DFT results

r2SCAN with half a core hole predicts that an O atom (neighbours Zn at 1.90 Å (which has 3 O), Zn at 2.00 Å (4 O), In at 2.17 Å (5 O); 2.03 Å from the defect) at an O vacancy (charge +2; the missing O was bonded to 1 In and 3 Zn; nearest metals Zn at 2.2 Å, In at 2.2 Å, Zn at 2.4 Å, Zn at 2.5 Å and Zn at 3.3 Å) in a-InGaZnO4 (1 eV smearing, energy calibration from the experimental ZnO peak position) (remark: not checked against measurements; a learned potential made the glass) has a σ_peak (O K-edge absorption, 1st of 2 peaks) of 1.27 Mb and an oxygen K-edge photoabsorption cross section at peak 2 of 2 of 0.91 Mb.